According to r2SCAN, orthorhombic MnCuGaAl [Pmmm] has a Mn 3d PDOS per atom integrated over occupied states of 5.8, a Mn 3d-band center vs. E_F (occupied states) of -2.64 eV, a Cu 3d PDOS per atom integrated over occupied states of 9.7, a Cu 3d-band center vs. E_F (occupied states) of -3.69 eV, a Ga 4s PDOS per atom integrated over occupied states of 1.1 and a Ga 4s-band center vs. E_F (occupied states) of -7.50 eV.

At the r2SCAN+rVV10 level, HgC4N2H4Cl2 [C2/m] shows a Hg 5d PDOS per atom integrated over occupied states of 10, a normalized first moment of the occupied Hg 5d projected density of states about the VBM of -5.16 eV, a C 2p PDOS per atom integrated over occupied states of 2.7, a normalized first moment of the occupied C 2p projected density of states about the VBM of -5.80 eV, a N 2p PDOS per atom integrated over occupied states of 3.6 and a normalized first moment of the occupied N 2p projected density of states about the VBM of -5.09 eV.

According to r2SCAN, cubic CaTiO3 [Pm-3m] has a Ti 3d PDOS per atom integrated over occupied states of 2.0, a normalized first moment of the occupied Ti 3d projected density of states about the VBM of -3.67 eV, an O 2p PDOS per atom integrated over occupied states of 5.1 and a normalized first moment of the occupied O 2p projected density of states about the VBM of -2.49 eV.

At the r2SCAN level, monoclinic WFeP [P21/m] shows a W 5d PDOS per atom integrated over occupied states of 5.2, a W 5d-band center vs. E_F (occupied states) of -3.52 eV, a Fe 3d PDOS per atom integrated over occupied states of 7.0, a Fe 3d-band center vs. E_F (occupied states) of -2.17 eV, a P 3p PDOS per atom integrated over occupied states of 3.5 and a P 3p-band center vs. E_F (occupied states) of -6.15 eV.